an orthorhombic LiSrBi(1 0 0) slab (Pnma, orthorhombic) (16.2 Å slab) was studied in DFT-r2SCAN (remark: doubtful: the cells may differ in a second way, such as a distortion that only some of them made, so their differences needn't come from the stated change), where its surface energy per unit area equals 0.80 J m⁻².

monoclinic Ga3Al2N4P (Cm, monoclinic) was studied in DFT (LDA), where its calculated maximum gap around the Fermi energy equals 0.326 eV and its calculated occupied-unoccupied gap equals 0.326 eV.

Within DFT-PBEsol, an orthorhombic Ca3FeN3(0 0 1) slab (Cmcm, orthorhombic) (9.9 Å slab) is found to have a surface energy per unit area of 0.87 J m⁻².

a tetragonal Sc4BBi2(0 0 1) slab (I4/mmm, tetragonal) (7.5 Å slab) was studied in r²SCAN+SOC, where its surface energy per unit area equals 0.54 J m⁻².

tetragonal CoPtO4 (I4_1md, tetragonal) was studied in PBEsol+DMFT, where its largest persistent d-electron local moment in the paramagnet equals 0.149 Bohr magnetons and its instantaneous d-shell moment (maximum over sites) equals 1.226 Bohr magnetons.

monoclinic Ag2Cu3Al2 (C2/m, monoclinic) was studied in DFT-r2SCAN, where its calculated band gap Eg equals 0.00 eV.

Pd substituting for Pt (site 2 of 2) in Pt3Ni5 (C2/m) (1 in 9) was studied in DFT-HSE06 (remark: doubtful: the cells may be in different spin or electronic states, so their differences needn't come from the stated change), where its average DOS within approximately ±0.4 eV of the Fermi level equals 0.274 states/eV per atom, its spin polarization around the Fermi energy equals -6.54 %, its total spin magnetic moment of the cell equals 16.55 Bohr magnetons and its highest spin moment of any atom equals 1.204 Bohr magnetons.

A neutral V-on-Mo antisite in V3Mo2 (R-3m) (35-atom cell, Mo-rich) was studied in DFT-r2SCAN, where its energy of formation equals 0.53 eV.

tetragonal CoPd2Ni2 (I4/mmm, tetragonal) was studied in DFT-r2SCAN, where its average DOS within approximately ±0.4 eV of the Fermi level equals 1.007 states/eV per atom, its spin polarization around the Fermi energy equals -70.64 % and its highest spin moment of any atom equals 2.164 Bohr magnetons.

Within BEEF-vdW, a tin-for-vanadium substitution in cubic V2MoIr (Fm-3m, cubic) (site fraction 1/16) is found to have a substitution energy of 0.93 eV.

Within DFT-r2SCAN, a tetragonal CoPtCu2(1 0 0) slab (I4/mmm, tetragonal) (7.3 Å slab) is found to have an average DOS within approximately ±0.2 eV of the Fermi level of 0.510 states/eV per atom, a spin polarization around the Fermi energy of -34.73 % and a highest spin moment of any atom of 2.088 Bohr magnetons.

A rhodium-for-cadmium substitution in stannite Cu2CdGeTe4 (site fraction 1/4) was studied in DFT-PBEsol, where its calculated occupied-unoccupied gap equals 0.000 eV.